Simulation summary

* TiN (titanium nitride) [Fm-3m], cleavage along a (100) plane doped with O at N sites, 2.79 O per nm² or 1 per 4 primitive cells of the plane, neutral cell, cut between atomic planes 2.12 Å apart, with Ti and N outermost on both sides: RPBE on rescaled r²SCAN geometries (remark: not checked against measurements) change in relaxed work of separation per O atom (bulk-to-surface segregation energy, negative if embrittling) -0.32 eV, change in relaxed work of separation ΔW_sep/W_sep,0 relative to the pure crystal -6.9 %, Griffith work of fracture after relaxation (both fracture surfaces together) 1.902 J/m^2